DFT results

When Mo3TeS2Se3 in Cm is calculated with GFN1-xTB (tight binding) (remark: doubtful: it relaxed to a cell whose proportions differ from the given one's by over 8%), the atomic volume is 19.2 A^3/atom.

When CdHgSe2 in P3m1 is calculated with r²SCAN, the atomic volume is 29.2 A^3/atom.